DFT results

Within r2SCAN, orthorhombic Sr3As4 (Fdd2, no. 43) is found to have a modulus of elasticity in shear of 25 GPa and an elastic modulus (E) of 62 GPa.
Within r2SCAN, Ir3Zn5 (Amm2) is found to have a volume of 13.8 A^3/atom.
Within r2SCAN, LaSc2S4 (Pnma) is found to have an incompressibility of 87 GPa.
Within r2SCAN, the tetragonal YCo2B2C(114) surface (I4/mmm, no. 139) is found to have a WF of 3.85 eV.
Within r2SCAN, orthorhombic MgBe2Se3 (Cmc21, no. 36) (temperature: 300) is found to have a phonon thermal conductivity along the c axis at 300 K from r2SCAN Boltzmann transport calculations of 20.30 W/(m K).
hexagonal Ba2RhZn (P63/mmc, no. 194) was studied in r2SCAN, where its r2SCAN square-wire resistivity ρ (w = 8 nm, T = 300 K, any SOC correction included) equals 63.0 uOhm cm, its electron Drude lifetime τD at T = 300 K from r2SCAN, with spin–orbit correction if any equals 9.2 fs, its phonon contribution to the resistivity at 77 K from Ziman's formula with the r2SCAN functional and any spin-orbit coupling (SOC) correction equals 11.98 uOhm cm, its plasma energy ħω_p (r2SCAN) equals 3.13 eV, its temperature coefficient of the phonon-limited resistivity at 300 K (r2SCAN, with any spin-orbit correction) equals 0.341 % per K and its ratio of worst-direction to best-direction resistivity in r2SCAN, after any SOC correction equals 1.07.
Within HSE06, orthorhombic NaErTi2O6 (Pmn21, no. 31) (remark: 4f levels left out) is found to have a computed Eg^dir of 4.16 eV and a computed Eg^SOC of 4.09 eV.
orthorhombic LaPdSn3 (Cmmm, no. 65) was studied in r²SCAN, with independent particles, where its imaginary part of the film's refractive index at 193 nm equals 2.16, its thin-film refractive index (n) at λ = 193 nm equals 1.16 and its film thickness required to reach an optical density of 3 at 193 nm equals 52 nm.
tetragonal PbLa4Te3 (I4/mmm, no. 139) was studied in Ziman's formula (on r²SCAN's electron-phonon coupling, with PBEsol's spin-orbit correction), where its temperature coefficient of the phonon-limited resistivity at 300 K (r2SCAN, with any spin-orbit correction) equals 0.345 % per K.
Within r2SCAN, tetragonal Tc2Al (I4/mmm, no. 139) is found to have an E_f of -0.45 eV per atom.
Within r²SCAN+rVV10, chalcopyrite copper aluminium diselenide (I-42d, no. 122) is found to have an E_f of -0.74 eV per atom.
tetragonal CuMg30MnO32 (P4/mmm, no. 123) was studied in r²SCAN+U (remark: the magnetic order is undecided), where its net magnetization equals 0.06 μ_B/atom.
the hexagonal W5N6(11-23) surface (P63/mcm, no. 193) was studied in r2SCAN, where its surface energy per unit area equals 2.12 J/m².
Within r2SCAN, Hf6Sn2O (P4/mnc) is found to have a volumetric mass density of 12.65 g/cm3, an E_compound − E_competing phases of 153 meV per atom, an E_coh per atom of 6.03 eV per atom and a total density of states (TDOS) at EF of 0.52 per eV per atom.
Sr2Sc2Sn2O (I4/mmm) was studied in Boltzmann equation in r²SCAN, where its Wigner coherence term as a fraction of the total lattice thermal conductivity at 300 K (r2SCAN, Boltzmann transport) equals 3.50 % and its mean relative spectral width of the phonon modes at 300 K from Boltzmann transport theory at the r²SCAN level equals 3.12 %.
K2MnCr2S6 (C2/m) was studied in HSE06, where its computed Eg^dir equals 1.40 eV.